Within SevenNet-l3i5 (machine-learned potential), Br-site I in HPbSeBr [C2/m] (1 of 6 replaced) (remark: doubtful: it includes the strain energy of another functional's geometry) is found to have a substitution energy of 0.37 eV.